DFT results

When the band of the symmetric Si-O stretch of O bonded to C and Si (mixed with the Si-C stretch of CH2 bonded to C and Si; one mode per cell) at the reacting site after the step O-H* + Si(nPr)(OMe)3 → O-Si(nPr)(OMe)2* + MeOH on amorphous SiO$_{2}$ surface carrying 4.1 × 10¹⁴ OH/cm² (1.5 nm² surface cell) is calculated with r²SCAN+rVV10 (remark: not checked against measurements; one small patch, and a learned potential made the glass; the product may have lower forms), the IR intensity per cell with the field normal to the surface is 56 km/mol.